At the DD-r2SCANH with spin-orbit coupling level, LiZn2BO4 (space group Pmn21) shows a computed band gap of 6.42 eV.